Computed values

PBEsol predicts that the (010) surface of MgPb2SSe2 (Imm2) (5.9 Å film) has an electron affinity of 3.28 eV.
r²SCAN predicts that Ag<sub>2</sub>Cd<sub>6</sub>SrZn<sub>2</sub> (Amm2) has a mean distance from Ag to its 8 nearest neighbours of 2.849 Å.
r2SCAN+D3(BJ) predicts that neutral Nb<sub>Sn</sub> (4-fold site) in Nb<sub>4</sub>Pt<sub>5</sub>Sn<sub>5</sub> (I-4) (28-atom host supercell, chemical potentials taken from the elemental phases) (remark: doubtful: it includes the strain energy of another functional's geometry) has a formation energy of 3.05 eV.
HSE03 gives Al substituting for Si in Ca5AuSi2 (Fmmm) (1 in 8) a density of states within about 0.4 eV of the Fermi level of 0.505 states/eV per atom.